Compound  Space group  Method  Remark  Formation energy referenced to the Cmcm phases of RbInSe and TlInSe [meV/atom]
RbTl3In4Se4 (rubidium thallium indium selenide)  Cm  AM05  doubtful: it includes the strain energy of another functional's geometry  -5.135
Rb3TlIn4Se4  Cm  AM05  doubtful: it includes the strain energy of another functional's geometry  -8.314